DFT-r2SCAN run on Mn₃PtGa₂ in P-6m2, (10-12) surface plane finished: γ_surf = 1.28 J m-2
DFT-r2SCAN run on AlPO₄ in Pnma, (110) surface plane finished: VBM depth below vacuum = 7.78 eV
DFT-r2SCAN run on Ba₃Sn₄Ge₂ in P-3m1 finished: formation energy from the elements = -0.65 eV atom⁻¹
DFT-r2SCAN run on Ru4Si3 in Pnma, no spin finished: ρ = 9.13 g/cc, E_coh per atom = 6.15 eV atom⁻¹, total DOS at the Fermi energy = 0.388 per eV per atom
r2SCAN+U run on Cs₇Co₇O₁₆ in P-43m finished: magnetic moment per atom = 0.27 μB per atom
DFT-PBEsol run on ZrTi5Sb2 in P-4m2 finished: magnetic moment per atom = 0.00 μB per atom
DFT-r2SCAN run on Rb₂Se₂O₇ in P1 finished: magnetic moment per atom = 0.00 μB per atom
r2SCAN+U run on Fe₂GaVO₆ in P1 finished: mean atomic volume = 11.0 Å^3/atom
DFT-r2SCAN run on Rh₂Pt₃Zn₃ in P2/m finished: magnetic moment per atom = 0.00 μB per atom
DFT-HSE06 run on BaCo₂O₄ in Cmc2₁ finished: magnetic moment per atom = 0.00 μB per atom
DFT-r2SCAN run on Nb₃Mn₆GaGe₂ in Immm finished: maximum local magnetic moment = 3.37 Bohr magnetons, Js = 1.08 T, modulus of the electron spin polarization P(EF) = 29 %, magnetic energy difference ΔE = E_other − EFM (lowest-energy other order) = 110 meV per magnetic atom
a test of r2SCAN's magnetic order (no splitting calculated) run on CrVSiO₄F in C2/c (remark: not an altermagnet) finished: HSE06-calculated average altermagnetic (AM) splitting of opposite-spin bands = 0.000 eV